{"compound": "bare Rh(111) surface", "system": "surface Rh atom (bonded to H and 9 Rh, and to C of the adsorbate; 0.1 Å above the adsorbate-free surface's top heavy atom; one of 2 alike) beside intact adsorbed Ru(EtCp)2, θ = 1.01 nm⁻²", "method": "PBEsol ΔSCF on r2SCAN+rVV10 geometries", "remark": "its lab check passed, but had no case like this; partly dissociated, with a bond stretched by over 18%", "Rh 3d5/2 XPS peak position on a Fermi-referenced binding-energy scale calibrated with one measured line [eV]": 306.93, "Rh 3d5/2 core-level shift with respect to the substrate line [eV]": -0.29}